Calculated properties

[DFT (PBEsol)] La2Cu2Zn [Immm]: bulk modulus = 65 GPa
[HISS] LiZn2InSe4 [I-42m]: bulk modulus = 51 GPa
[DFT (PBEsol)] Bi₂InSc₆S₃ [C2/m]: bulk modulus = 81 GPa
[DFT (PBEsol)] VNbB₂ [Pmc2₁]: bulk modulus = 279 GPa
[MACE-MPA-0 (machine-learned potential)] Al₅Ag [C2/m]: bulk modulus = 83 GPa
[DFT (PBEsol)] SnMgF₆ [Fm3̄m]: bulk modulus = 76 GPa
[DFT (PBEsol)] MoCs₂OF₅ [I4mm]: bulk modulus = 15 GPa
[SOGGA11] In₂AgAsS₂ [I4̄m2]: bulk modulus = 39 GPa
[DFT (PBEsol)] CuRh₂Hf [P4/mmm]: bulk modulus = 215 GPa
[DFT (PBEsol)] SnPb [Pmma]: bulk modulus = 35 GPa
[SevenNet-l3i5 (machine-learned potential)] SrAg5Cd [I-4m2]: bulk modulus = 60 GPa
[PET-MAD-S 1.6 (machine-learned potential)] LiRb₂CsF₄ [Imm2]: bulk modulus = 30 GPa
[DFT (PBEsol)] MgCaGe [Pnma]: bulk modulus = 50 GPa
[DFT (PBEsol)] TaRuNiAl [F-43m]: bulk modulus = 227 GPa
[DFT (PBEsol)] Ag₈Mn [I4/mmm] (remark: not the ground state): bulk modulus = 118 GPa
[PET-OMat-S (machine-learned potential)] Cd2HgMnS4 [R3m] (remark: not the ground state): bulk modulus = 54 GPa